Q: What does DFT (r2SCAN) give for ordered MgHf0.5Ti0.5 in R3m, no. 160?
A: The mean Bader basin volume (Mg) is 16.1 Å³, the mean Bader basin volume (Hf) is 30.8 Å³ and the mean Bader basin volume (Ti) is 21.5 Å³.

Task: estimate the r²SCAN+U result for Ce2PuO4Te in P4/mmm, no. 123.
Answer: magnetisation 0.48 T and spin polarisation at Fermi level 100 %

Q: What does r²SCAN+rVV10 give for PdIBr4 in P-1, no. 2?
A: The volume is 33 Å³ per atom.

Q: What does DFT (r2SCAN) give for Rb3Pd2O6 in R-3?
A: The electrons per atom (filled shells, Rb 4p) is 5.9, the band centre from the Fermi level (filled shells, Rb 4p) is -9.91 eV, the electrons per atom (filled shells, Pd 4d) is 7.8, the band centre from the Fermi level (filled shells, Pd 4d) is -4.03 eV, the electrons per atom (filled shells, O 2p) is 4.9 and the band centre from the Fermi level (filled shells, O 2p) is -2.45 eV.

Task: estimate the r²SCAN+U result for NaAgPuCl6 in P-31c.
Answer: mean Bader basin volume (Na) 9.1 Å³, mean Bader basin volume (Ag) 19.9 Å³, mean Bader basin volume (Pu) 18.1 Å³ and mean Bader basin volume (Cl) 31.9 Å³

Task: estimate the r²SCAN+rVV10 result for K3DyY2Se6 in C2/m, no. 12.
Answer: volume 28 Å³ per atom

Task: estimate the r²SCAN + spin-orbit coupling result for CsLiTl2Cl8 in R32, no. 155.
Answer: valence spin splitting 11 meV, valence spin splitting coefficient α 0.10 eV Å and conduction spin splitting 0.00 meV

Q: What does DFT (r2SCAN) give for tetragonal ADA (NH6AsO4)?
A: The gap slope with pressure is 58.6 meV/GPa, the calculated gap slope with log volume is -1.24 eV, the calculated least direct gap slope with log volume is -1.43 eV and the hydrostatic bulk modulus is 21.2 GPa.

Q: What does DFT (r2SCAN) give for Cs6NpO6 in R-3, no. 148?
A: The sizes of spin moments (with spin-orbit coupling, Np) is 0.97 μB and the net spin moment (with spin-orbit coupling) is 0.95 μB per formula unit.

Q: What does r²SCAN + spin-orbit coupling give for Cu3ScS3 in R-3, no. 148?
A: The valence spin splitting is 0.00 meV, the valence spin splitting coefficient α is 0.00 eV Å, the conduction spin splitting is 0.00 meV and the conduction spin splitting coefficient α is 0.00 eV Å.

Task: estimate the GW (G0W0@r²SCAN) result for SrSc2O4 in Pnma, no. 62.
Answer: calculated least direct gap 5.93 eV, quasiparticle weight at valence top 0.77, quasiparticle weight at conduction bottom 0.81, calculated band gap with spin-orbit coupling 5.93 eV and calculated least direct gap with spin-orbit coupling 5.93 eV

Task: estimate the DFT (r2SCAN) result for Sr3Au2Zn9 in Immm, no. 71.
Answer: plasma frequency 4.21 eV, rms Fermi velocity 6.36 ×10⁵ m/s, resistivity times mean free path 19.1 ×10⁻¹⁶ Ω m², lowest plasma frequency 3.87 eV, highest plasma frequency 4.82 eV and resistivity times mean free path along best axis 14.7 ×10⁻¹⁶ Ω m²

Task: estimate the DFT (r2SCAN) result for MgZnHfO4 in Imma, no. 74.
Answer: bulk over shear modulus 2.04, longitudinal sound speed 6.17 km/s, transverse sound speed 3.36 km/s, mean sound speed 3.75 km/s, Debye temperature 493 K and minimum lattice thermal conductivity 1.4 W/(m K)

Task: estimate the DFT (r2SCAN) result for YHfPt6 in P4/mmm.
Answer: calculated band gap 0.0 eV

Q: What does DFT (r2SCAN) give for Nb6AlTe in Pm-3, no. 200?
A: The plasma frequency is 2.83 eV, the rms Fermi velocity is 1.96 ×10⁵ m/s and the resistivity times mean free path is 14.0 ×10⁻¹⁶ Ω m².

Q: What does DFT (r2SCAN) give for AgMnCr4S8 in F-43m?
A: The magnetisation is 0.72 T and the spin polarisation at Fermi level is 100 %.